Task: estimate the r2SCAN+rVV10 result for ScMgAsTe [Pnma, No. 62].
Answer: net moment 0.00 μB per atom

Task: estimate the r2SCAN+U result for CdFe4V2O12 [P1, No. 1].
Answer: net moment 0.00 μB per atom

Task: estimate the r2SCAN+rVV10 result for ZrO2(NO2) [Pmmn].
Answer: net moment 0.00 μB per atom

Q: What does r²SCAN give for Sr3Al5P [Pmmn, No. 59]?
A: The net moment is 0.00 μB per atom.

Task: estimate the r²SCAN result for YCu2Si [Pnma, No. 62].
Answer: net moment 0.00 μB per atom

Q: What does r²SCAN give for Y2MgO4 [P21/m, No. 11]?
A: The net moment is 0.00 μB per atom.

Q: What does r2SCAN+rVV10 give for Ru2SiO7 [P2, No. 3]?
A: The net moment is 0.00 μB per atom.

Q: What does r2SCAN+rVV10 give for GeWO5 [Cc, No. 9]?
A: The net moment is 0.00 μB per atom.

Q: What does r²SCAN give for Ba2HfNbTe6 [P21/m, No. 11] (remark: the magnetic order is undecided)?
A: The net moment is 0.10 μB per atom.

Task: estimate the r²SCAN result for LiGa2AsSe2 [I-4m2, No. 119].
Answer: net moment 0.00 μB per atom

Q: What does r²SCAN give for CrAuAl2 [Pmmn] (remark: the magnetic order is undecided)?
A: The net moment is 0.09 μB per atom.

Q: What does r2SCAN+rVV10 give for Y2ZrGeTe6 [Cm, No. 8]?
A: The net moment is 0.00 μB per atom.

Q: What does r2SCAN+rVV10 give for orthorhombic CaMoO3?
A: The net moment is 0.00 μB per atom.

Q: What does r²SCAN give for Cu2GaGe [P-3m1, No. 164]?
A: The net moment is 0.00 μB per atom.

Task: estimate the r2SCAN+rVV10 result for Ge2MoO7 [Cmmm].
Answer: net moment 0.00 μB per atom

Q: What does r²SCAN give for CaZnHf2N4 [Cm, No. 8]?
A: The net moment is 0.00 μB per atom.

Task: estimate the r²SCAN result for Ca3Ru [R-3m, No. 166] (remark: the magnetic order is undecided).
Answer: net moment 0.07 μB per atom

Task: estimate the r2SCAN+rVV10 result for TiSiOF6 [R3c, No. 161].
Answer: net moment 0.00 μB per atom

Task: estimate the r²SCAN result for Mo3MnIr12 [P-6m2, No. 187] (remark: the magnetic order is undecided).
Answer: net moment 0.00 μB per atom

Task: estimate the r²SCAN result for Sr2ZnSiS5 [Pbca, No. 61].
Answer: net moment 0.00 μB per atom

Task: estimate the PBEsol result for Ti8MnAl7 [I4/mmm].
Answer: net moment 0.00 μB per atom

Q: What does r2SCAN+U give for guyanaite (CrO(OH)) [Pmn21, No. 31]?
A: The net moment is 0.00 μB per atom.

Task: estimate the r2SCAN+rVV10 result for Ba3ScInN4 [Pnna, No. 52].
Answer: net moment 0.00 μB per atom

Task: estimate the r²SCAN result for Mg3B2N4 [R-3m].
Answer: net moment 0.00 μB per atom